Simulation summary

compound  system  functional  remark  per-cell infrared absorption intensity for light polarized normal to the surface [km/mol]
(101) surface of α-cristobalite SiO2 with 4.9 Q³ silanols/nm²  band of the torsion of OH bonded to Hf (the higher in wavenumber of 2 such; one mode per cell) at the reacting site before the step O-HfCl(OH)2* + H2O → O-Hf(OH)3* + HCl (earlier: HfCl4 binds at O-H and loses Cl as HCl, then H2O replaces the grafted group's Cl with OH, releasing HCl (twice)), 1.6 nm² per periodic cell  GGA-PBEsol  not checked against measurements; less sure, as it couples to atoms that were held  5.5